Computed values

compound, symmetry, method, cell volume per atom [Å^3/atom]
Ga2AlSb3, P3m1, PET-MAD-S 1.6 (machine-learned potential), 29.1
Hf1 Se4 V1, P2_1/c, MACE-MPA-0 (machine-learned potential), 22.4